DFT results

r2SCAN+rVV10 predicts that ordered LiI₀.₅Br₀.₅ (#156) has an average partial charge on lithium by Bader partitioning of 0.90 e, an average partial charge on iodine by Bader partitioning of -0.88 e and an average partial charge on bromine by Bader partitioning of -0.91 e.
r2SCAN+rVV10 gives InSBr (#156) an average partial charge on indium by Bader partitioning of 1.44 e, an average partial charge on sulfur by Bader partitioning of -0.88 e and an average partial charge on bromine by Bader partitioning of -0.56 e.
r2SCAN+U+rVV10 gives TlMnScBr6 (P-31c) an average partial charge on thallium by Bader partitioning of 0.73 e, an average partial charge on manganese by Bader partitioning of 1.36 e, an average partial charge on scandium by Bader partitioning of 1.93 e and an average partial charge on bromine by Bader partitioning of -0.67 e.
r2SCAN meta-GGA predicts that MgZr(PO₄)₂·4H₂O (#2) has an average partial charge on magnesium by Bader partitioning of 1.78 e, an average partial charge on zirconium by Bader partitioning of 2.82 e, an average partial charge on hydrogen by Bader partitioning of 0.63 e, an average partial charge on phosphorus by Bader partitioning of 3.90 e and an average partial charge on oxygen by Bader partitioning of -1.46 e.
r2SCAN meta-GGA predicts that BaPdGa (#57) has an average partial charge on barium by Bader partitioning of 1.10 e, an average partial charge on palladium by Bader partitioning of -1.00 e and an average partial charge on gallium by Bader partitioning of -0.09 e.
r2SCAN+rVV10 gives RbMnAlTe₃ (#63) an average partial charge on rubidium by Bader partitioning of 0.80 e, an average partial charge on manganese by Bader partitioning of 1.04 e, an average partial charge on aluminum by Bader partitioning of 2.00 e and an average partial charge on tellurium by Bader partitioning of -1.28 e.
r2SCAN meta-GGA predicts that Zr₂Pt₃Zn (#99) has an average partial charge on zirconium by Bader partitioning of 1.83 e, an average partial charge on platinum by Bader partitioning of -1.24 e and an average partial charge on zinc by Bader partitioning of 0.06 e.
r2SCAN meta-GGA gives Ba₂Ca(BO₃)₂ (#166) an average partial charge on barium by Bader partitioning of 1.61 e, an average partial charge on calcium by Bader partitioning of 1.60 e, an average partial charge on boron by Bader partitioning of 2.39 e and an average partial charge on oxygen by Bader partitioning of -1.60 e.
r2SCAN meta-GGA predicts that BaNiCuGe₂ (#119) has an average partial charge on barium by Bader partitioning of 1.29 e, an average partial charge on nickel by Bader partitioning of -0.25 e, an average partial charge on copper by Bader partitioning of -0.15 e and an average partial charge on germanium by Bader partitioning of -0.44 e.
r2SCAN+rVV10 predicts that Ge₄As₂Te₇ (#166) has an average partial charge on germanium by Bader partitioning of 0.42 e, an average partial charge on arsenic by Bader partitioning of 0.20 e and an average partial charge on tellurium by Bader partitioning of -0.30 e.
r2SCAN meta-GGA predicts that V₄AuGeN₂ (#187) has an average partial charge on vanadium by Bader partitioning of 1.32 e, an average partial charge on gold by Bader partitioning of -0.94 e, an average partial charge on germanium by Bader partitioning of -0.81 e and an average partial charge on nitrogen by Bader partitioning of -1.76 e.
r2SCAN meta-GGA predicts that Ba₂PtIrO₆ (#12) has an average partial charge on barium by Bader partitioning of 1.59 e, an average partial charge on platinum by Bader partitioning of 0.97 e, an average partial charge on iridium by Bader partitioning of 2.14 e and an average partial charge on oxygen by Bader partitioning of -1.05 e.
r2SCAN+rVV10 gives K₃Ce₃MgS₈ (#166) an average partial charge on potassium by Bader partitioning of 0.82 e, an average partial charge on cerium by Bader partitioning of 1.96 e, an average partial charge on magnesium by Bader partitioning of 1.71 e and an average partial charge on sulfur by Bader partitioning of -1.26 e.
r2SCAN meta-GGA predicts that Ra₂CeRuO₆ (#225) has an average partial charge on radium by Bader partitioning of 1.62 e, an average partial charge on cerium by Bader partitioning of 2.24 e, an average partial charge on ruthenium by Bader partitioning of 1.88 e and an average partial charge on oxygen by Bader partitioning of -1.23 e.
r2SCAN meta-GGA predicts that Ti₂AuAl₃ (#194) has an average partial charge on titanium by Bader partitioning of 1.05 e, an average partial charge on gold by Bader partitioning of -3.49 e and an average partial charge on aluminum by Bader partitioning of 0.46 e.
r2SCAN+U gives Mn(SO₂)₂(AsF₆)₂ (#43) an average partial charge on manganese by Bader partitioning of 1.71 e, an average partial charge on arsenic by Bader partitioning of 3.27 e, an average partial charge on sulfur by Bader partitioning of 2.54 e, an average partial charge on oxygen by Bader partitioning of -1.24 e and an average partial charge on fluorine by Bader partitioning of -0.70 e.